Computed values

When unstrained Au1 Zn1 (CsCl type, Pm-3m) is measured, the band gap is 0 eV (a metal, no gap). According to LDA (VWN), Au1 Zn1 [P4/nmm] (in the AuAl lattice) has a calculated bandgap of 0.00 eV.
According to PBEsol+SOC, Fe3 Mn1 Ni2 Pt6 [C2/m] (remark: not the ground state) has a calculated bandgap of 0.00 eV.
According to r2SCAN+rVV10, Cu2 Fe1 Ga4 [I4/mmm] (in the FeCu2Al4 lattice) has a calculated bandgap of 0.00 eV.
At the r2SCAN+rVV10 level, Ga6 In1 P7 [R3m] ((0001) in-plane biaxial strain of +1%) shows a calculated bandgap of 1.42 eV.